Sr₃Sn₅ (Cmcm, #63), r2SCAN-relaxed structure, b < a < c
functional: LAK + Boltzmann transport with a constant mean free path
remark: the same calculation in r2SCAN missed its lab check
apparent carrier concentration from the magnitude of the mean Hall coefficient at 295 K: 3.81 ×10²² cm⁻³
carrier Hall mobility normalised to a mean free path of 1 nm at 295 K: 0.506 cm²/(V s)

Bi₂PdO₄ (I4cm, #108), DFT-r2SCAN optimised crystal structure
functional: LAK + Boltzmann transport with a constant mean free path
remark: the same calculation in r2SCAN missed its lab check; it has a gap, or nearly one, in some functional, so may be no metal
apparent carrier concentration from the magnitude of the mean Hall coefficient at 295 K: 0.340 ×10²² cm⁻³
carrier Hall mobility normalised to a mean free path of 1 nm at 295 K: 2.06 cm²/(V s)

NbIr (Pmma, #51), structure optimized with r2SCAN, axes chosen so that a > c > b
functional: LAK + Boltzmann transport with a constant mean free path
remark: the same calculation in r2SCAN missed its lab check
apparent carrier concentration from the magnitude of the mean Hall coefficient at 295 K: 9.11 ×10²² cm⁻³
carrier Hall mobility normalised to a mean free path of 1 nm at 295 K: 0.811 cm²/(V s)

AgMo₆S₈ (R-3, #148), DFT-r2SCAN optimised crystal structure
functional: LAK + Boltzmann transport with a constant mean free path
remark: the same calculation in r2SCAN missed its lab check
apparent carrier concentration from the magnitude of the mean Hall coefficient at 295 K: 13.6 ×10²² cm⁻³
carrier Hall mobility normalised to a mean free path of 1 nm at 295 K: 0.135 cm²/(V s)